A Si dangling bond (backed by three Si, a centre of the Pb family) near the interface of SiO2 on fully strained Si0.75Ge0.25(110) (a∥ = a_Si) (0.7 Å into the Si0.75Ge0.25 from interface 2, total charge 0, reaction: Si• + H2O → Si-OH + H) was studied in HISS (remark: one path at one site in one model; the bonds that change differ from those named; the released atom ends up bonded, not free; the products have a lower arrangement; not checked against measurements), where its back-reaction barrier, Eb,rev equals 0.67 eV.

Within HSE06 on r2SCAN geometries, an O vacancy holding one H (charge 0; as H on metal; the missing O was bonded to 3 Ga; nearest metals Ga at 1.5 Å, Ga at 1.7 Å, Ga at 2.7 Å, Ga at 2.8 Å and Ga at 3.4 Å) in amorphous Ga2O3 (a-Ga2O3) (remark: not checked against measurements; a learned potential made the glass; this form is never the stable one in HSE06) is found to have an rms EPR linewidth ΔB_rms (whole pattern, In, Ga and H hyperfine structure) of 100.4 mT, a second-moment width √M2 of the full In, Ga and H ESR hyperfine envelope omitting the nucleus with the largest share of M2 of 9.1 mT and a spin PR (fraction of the ~180-atom supercell) of 0.030.

Within PBEsol at r2SCAN's lattice, Be on Al's site next to a vacancy of As in zinc-blende AlAs (space group F-43m) (charge 0, C3v symmetry, local vibrational mode: the highest of 2, 2-fold degenerate) is found to have a harmonic wavenumber for a supercell of 64 lattice sites with single-k-point sampling of 569 1/cm.

The reaction NH2(g) + H* → NH3(g) (abstraction by a radical) at a surface C atom on C(001)-(2×1):H (1.01 nm² cell) was studied in HSE06-D3(BJ)//r2SCAN+rVV10 (remark: r2SCAN+rVV10 missed its lab check on barriers), where its energy barrier measured from the adsorbed state equals 0.24 eV, its ETS − E(separated reactants) equals 0.10 eV, its Eb,rev referenced to the adsorbed products equals 0.55 eV and its overall energy barrier including desorption (largest rise from any state to a later one) equals 0.24 eV.

Ga single atom on freestanding graphene with a one-hexagon pore whose 6 edge atoms are singly passivated by F (where it lands, in a periodic sheet of 72 atoms) was studied in r2SCAN+rVV10, where its E_vac − EF on the atom's side equals 3.81 eV.

Within HISS, a gallium vacancy near the interface of SiO2 with the two polar faces of GaN (3.3 Å into the GaN from interface 1, the Ga face, (0001), of GaN against SiO2, at a site bonded to 4 N) (remark: one site in one model; shallow levels aren't counted; the defect moves or rebonds away from this site; a broken-symmetry spin state) is found to have a stable charge state at the VBM of GaN of 4 e and a q (EF at GaN CBM) of -3 e.

Within rev-vdW-DF2, the elementary step CH3NCH* → CH3NC* + H* at the Al/Ru-terminated (110) surface of RuAl is found to have a transition-state C–H bond length for the bond being broken of 1.41 angstrom, a transition-state imaginary-mode wavenumber with immobile slab atoms, sign dropped of 654 1/cm, a total net Bader charge of the adsorbed species in the TS geometry of -0.43 e and a zero-point vibrational energy correction to the forward reaction barrier of -0.17 eV.

an extra C atom in amorphous Ta36Si14N50 (in one cell, at the most stable site, with nearby atoms Ta 2.03, Ta 2.21, Ta 2.25, Ta 2.39, Ta 2.58 Å away) was studied in r2SCAN (remark: a most stable site has a host atom moved to another place, and a lower one may have been missed; a learned potential made the glass), where its Bader atomic charge q(C) equals -1.66 e, its estimated partial volume per C atom equals 12.9 Å³ and its max. host atom displacement (N moves most) equals 3.00 angstrom.